Simulation summary

Calculations on Ca4Pt3 (10-11) (R-3m) (film thickness 8.3 Å) with r²SCAN+SOC yield a DOS within ~0.2 eV of EF of 0.545 states/eV per atom.

Calculations on N substituting for P in a sheet of CrPO5 (1 in 4) with PBEsol+DMFT yield a maximum long-time d-shell magnetic moment in the paramagnetic phase of 1.046 μ_B and a maximum short-time (τ = 0) d-shell moment of 1.813 μ_B.

Calculations on La2NSeF (C2/m) with PBEsol yield a lowest optical phonon frequency at Γ (imaginary shown as negative) of 64.23 cm^-1.

With vdW-DF-cx, we obtain for chlorine-site tellurium (site 1 of 2) in Rb4HCl3 (Cmmm) (on 1 of 12 sublattice sites) a M_tot per cell of 1 μ_B and a max. atomic spin moment ms of 0.695 μ_B.

Calculations on Co2Pd2Ni3 (Imm2) with SevenNet-0 (machine-learned potential) yield a bulk modulus K of 194 GPa.

With r2SCAN, we obtain for K2OsBr6 (001) (C2/m) (film thickness 11.9 Å) an electron affinity (EA) of 5.00 eV.

Calculations on a (110) slab of Ca5PdAu4 (t ≈ 8 Å, outermost Au atoms replaced with Ag) with optPBE-vdW yield a vacuum work function of 3.19 eV.

With r2SCAN, we obtain for a neutral missing oxygen atom (site 2 of 4) in MgZrNb2O8 (C2) (24-atom supercell) an average outward relaxation of the first-neighbor shell around the defect of -0.097 Å and a maximum atomic displacement in the host lattice of 0.184 Å.